DFT results

crystal & symmetry & case & functional & result \\
\hline
Ti2GeN & R-3m & (11-20) surface, 4.5 Å film & HSE06 & DOS within ~0.2 eV of EF 0.394 states/eV per atom \\
InHf3N & Cmcm & Pb_In center, 1 in 6 & PBEsol & DOS within ~0.4 eV of EF 0.488 states/eV per atom \\